DFT results

According to DFT (r2SCAN), TiTa$_{2}$NbN$_{4}$ in No. 160 (at 8 GPa) has a volumetric strain of -2.310 %.

At the DFT (r2SCAN) level, Ag2CuSn in P3m1 (at 2.5 GPa) shows a volumetric strain of -2.750 %.